DFT results

DD-PBE0 on HSE06 geometries gives the vacancy-magnesium pair (Vac_Al–Mg_Al) in wurtzite AlN [P63mc] (charge -1, spin 3/2, about Cs symmetry, nucleus: Mg with 4 N at 2.00 to 2.03 Å, part of the defect, 2.02 Å from the atom with the most spin) a net spin on the atom (in its Voronoi cell) of 0.004 electrons.

harmonic transition-state theory on optB88-vdW//rev-vdW-DF2 gives AlH(CH3)2* → Al(CH3)2* + H* on F-precovered, Al-terminated Al3Ti(110) (15.0 F/nm²) (1.4 nm² cell) (remark: the same calculation in rev-vdW-DF2 missed its lab check on clean surfaces' barriers; the surface itself rearranges; an adsorbed state may be short-lived; the layer has a lower arrangement that the search missed; the saddle has no imaginary mode on a rigid slab; may include a further rebuilding of the surface) a log10 of the forward rate constant in s⁻¹ (200 °C) of 10.8, a log10 of the forward rate constant in s⁻¹ (300 °C) of 11.1 and a log10 of the forward rate constant in s⁻¹ (400 °C) of 11.3.

rev-vdW-DF2 gives a bilayer of GaSe-type GaInS2 (S-In-Ga-S from the bottom) on GaSe midway between AbbA BaaB and AbbA CbbC stacking (sites lettered from the bottom, anions in capitals, strained to a common lattice) (remark: not checked against measurements) an electrostatic potential step (vacuum above minus below) of 228.8 mV.

r2SCAN predicts that C bound to the Ru vacancy in Ru2Al3 [I4/mmm] (C next to 4 Ru and 1 Al, one Al atom moved from its own site to a site of Ru) has a shortest C-Ru distance of 2.05 Å, a shortest C-Al distance of 2.09 Å and a distance of C from the nearest ideal Al site (a vacated one) of 0.91 Å.

rev-vdW-DF2 predicts that a bilayer of ZrSSe (Se-Zr-S from the bottom) on GaSe midway between AbbA BaC and AbbA CbA stacking (sites lettered from the bottom, anions in capitals, strained to a common lattice) (remark: not checked against measurements; sensitive to the choice of valence shells) has an energy relative to AbbA BaC stacking of 5.51 meV per unit cell and an interlayer spacing between the facing atomic planes of 3.231 Å.

DD-RSH-CAM (Thomas-Fermi range) predicts that amorphous In-La oxide (In:La = 5:1) (remark: a learned potential made the glass; not checked against measurements; this method's gaps are too wide, to judge by measurements on In-Ga-Zn oxides; larger cells give narrower gaps) has a calculated gap with tail states of 3.81 eV.

HSE06-D3(BJ)//r2SCAN+rVV10 gives the etch step (*NH)2(*O)SiF + H2O(g) → (*NH)2SiF(OH) + *OH (H2O breaking the Si-O back bond) on amorphous Si2N2O with 1.7 NH2, 3.4 OH and 3.4 NH per nm² (at the Si that starts bonded to F at 1.59, O at 1.64, N at 1.69 and N at 1.71 Å, whose 1.64 Å bond breaks, 1.18 nm² cell) (remark: its edge-sharing tetrahedra may be unusually reactive; one patch of a glass that a learned potential made; one site of one small amorphous model; the surface is metastable, as it has a lower form) a calculated gap of the thin slab with its surface states (with the products adsorbed) of 5.27 eV.

PBE0-D3(BJ)/SMD//B3LYP-D4 predicts that Si-Cl bond scission by HF in the halogen-etched Si model cluster Si(SiH3)3-Cl in water (4 further explicit waters, etchant at 1 mol/L, associative path) (remark: this method missed its lab check) has a Gibbs energy barrier at 25 °C (largest rise from the reactants or any minimum reached first) of 46.8 kJ/mol and a log10 of the Eyring rate per bond in s⁻¹ (25 °C, 1 mol/L of etchant) of 4.6.

HSE06 predicts that an Al atom (bonded to 4 O at 1.70 to 1.94 Å; 3.1 Å from the defect's centre; 0.3 Å into the amorphous InGaZn4O7 from the interface) at an O vacancy (charge +2; 1.0 Å into the amorphous InGaZn4O7 from the interface) in a stack of amorphous Al2O3 on amorphous InGaZn4O7 (remark: one small model of the interface; includes a wider rearrangement of the stack) has an intrinsic-atomic-orbital (IAO) charge of Al (ground state) of 1.32 e.

rev-vdW-DF2//r2SCAN+rVV10 gives the reaction H(surface) + 1/2 F2(g) → F(surface) + 1/2 H2(g) on Ge(111) with one H on every top Ge atom after H→F exchange of 0.8 per nm² (1.25 nm² cell) (remark: r2SCAN+rVV10 missed its lab check on metals) a mean reaction energy (from zero up to this coverage) of -3.14 eV.

PBEsol on r2SCAN geometries predicts that nickel diffusion by exchange with a vacancy in HfC [Fm-3m] (on Hf's site, paired with a vacancy of Hf) (remark: not checked against measurements) has a solute-vacancy binding energy (positive if they attract) of 2.92 eV.

HSE06 ΔSCF on r2SCAN+rVV10 geometries predicts that a surface O atom (bonded to H and 2 Zn; accepting an H bond from O; 0.1 Å above the adsorbate-free surface's top heavy atom) beside the adsorbed product of the step O-H* + Ta(NMe2)5 → O-Ta(NMe2)4* + HNMe2 on hydroxylated (0001) surface of wurtzite ZnO with 5.6 bridging OH groups per nm² (coverage 0.92 per nm²) (remark: its lab check passed, but had no case like this; the slab has an unscreened polarization field; the slab's own field lowers the top's lines by roughly 0.2 eV against the substrate's; the product may have lower forms) has a core-level O 1s binding energy (from the vacuum level of the adsorbate-free surface, calibrated to one measured line) of 534.31 eV and a core-level O 1s binding-energy shift (relative to the substrate's own line) of 1.20 eV.

PBEsol gives tin replacing gold at the 60-degree (1/2)⟨110⟩ dislocation in Au [Fm-3m] (Burgers vector 1/2⟨110⟩, line along ⟨110⟩, glide plane (111), one defect per 8.7 Å of line) a distance from Sn to its nearest atom (at the core) of 2.82 Å, a Löwdin charge of Sn (at the core) of -0.66 e, a distance of its best site from the core's centre of 5.2 Å and an excess Voronoi volume of its best site in the clean core of 4.1 %.

r2SCAN+rVV10 with HSE06 band edges predicts that Sb on Se's site in rhombohedral Bi2Se3 [R-3m] (on the 6c site with 3 Bi neighbours at a mean 2.85 Å, in the growth that favours it most, with chemical potentials relative to the elements of 0 eV for Sb and -0.71 eV for Se) (remark: an unsure finite-size correction; not checked against measurements) has a formation energy with Fermi level at valence band top (charge +5) of -0.24 eV.

PBEsol on HSE06 geometries gives the niobium-carbon pair (Nb_Hf–C_O) in m-HfO2 (charge +2, spin 1/2, on the O site with 3 Hf at a mean 2.08 Å, about C1 symmetry, nucleus: Nb with 6 O at 1.99 to 2.19 Å and 1 C at 2.02 Å, part of the defect, 2.02 Å from the atom with the most spin) a net spin on the atom (in its Voronoi cell) of 0.102 electrons.

r2SCAN predicts that C on Al's site in α-Al2O3 [R-3c] (net spin 1 μB at charge +2 and 0 μB at charge +1) (remark: from an extrapolated curve; such barriers missed their lab check, and real ones can be far lower) has a classical capture barrier from the configuration-coordinate curves (hole capture at charge +1) of 0.20 eV and a Marcus capture barrier (hole capture at charge +1) of 0.22 eV.